Calculations on a free-standing 2D crystal of ordered As₂S₁.₅Se₁.₅ with HSE yield a calculated widest band gap in the vicinity of the Fermi level of 1.553 eV and a calculated energy gap between occupied and unoccupied states of 1.553 eV.

Calculations on a neutral Al vacancy (site 1 of 2) in GaAlN2 in Cm (under -3.6% of biaxial strain in the (100) plane ({0001} on the underlying hexagonal axes), 32-atom cell) with HSE (remark: doubtful: the moment doesn't fit the electron count, so bands are partly filled on this k-mesh) yield a calculated widest band gap in the vicinity of the Fermi level of 1.343 eV, a calculated energy gap between occupied and unoccupied states of 0.000 eV, a total magnetic moment per cell of 2 μB and a highest spin moment of any atom of 0.573 μB.

Calculations on ordered W₀.₅Mo₀.₅S₁.₂₅Se₀.₇₅ in P3m1 with HSE06@PBE yield a calculated widest band gap in the vicinity of the Fermi level of 0.815 eV and a calculated energy gap between occupied and unoccupied states of 0.815 eV.

With LDA, we obtain for a neutral V_Na center (site 1 of 4) in Na₆AsPSe₈ in P4̄ (32-atom supercell) a calculated widest band gap in the vicinity of the Fermi level of 0.543 eV and a calculated energy gap between occupied and unoccupied states of 0.000 eV.

With GGA-PBEsol, we obtain for a neutral Si_Mg center (site 1 of 2) in ordered Mg₂Ge₀.₅Si₀.₅O₄ in P3m1 (28-atom supercell) a calculated widest band gap in the vicinity of the Fermi level of 1.878 eV and a calculated energy gap between occupied and unoccupied states of 1.032 eV.

With GGA-PBEsol, we obtain for a neutral Ge_Si center in ordered Ge₁.₅Si₁.₅N₄ in P6̄ (28-atom supercell) a calculated widest band gap in the vicinity of the Fermi level of 3.059 eV and a calculated energy gap between occupied and unoccupied states of 3.059 eV.

With HSE06@PBE, we obtain for ordered LiTa₀.₅Nb₀.₅O₃ in R3 a calculated widest band gap in the vicinity of the Fermi level of 6.031 eV and a calculated energy gap between occupied and unoccupied states of 6.031 eV.

With HSE03, we obtain for InBiC₃N₆ in R3c a calculated widest band gap in the vicinity of the Fermi level of 3.423 eV and a calculated energy gap between occupied and unoccupied states of 3.423 eV.

Calculations on P substituting for Si in Ti2Pt2GeSi in R3m (1 in 4) with GGA-PBEsol yield a calculated widest band gap in the vicinity of the Fermi level of 0.905 eV and a calculated energy gap between occupied and unoccupied states of 0.000 eV.

With HSEsol, we obtain for a neutral Oᵢ center in ordered Mg₀.₇₅Zn₀.₂₅O in R3̄m (32-atom supercell) a calculated widest band gap in the vicinity of the Fermi level of 4.704 eV and a calculated energy gap between occupied and unoccupied states of 4.704 eV.

Calculations on a neutral Hᵢ center in TiSiC₂ in P6₃mc (32-atom supercell) with PBE0 yield a calculated widest band gap in the vicinity of the Fermi level of 1.837 eV and a calculated energy gap between occupied and unoccupied states of 0.000 eV.

When undoped WSe2 (P63/mmc) is measured, the band gap is 1.2 eV (indirect). Calculations on a neutral Se_W center in 2H-WSe₂ (biaxially strained by +1% in the (0001) plane, cell of 24 atoms) with HSEsol yield a calculated widest band gap in the vicinity of the Fermi level of 0.437 eV and a calculated energy gap between occupied and unoccupied states of 0.000 eV.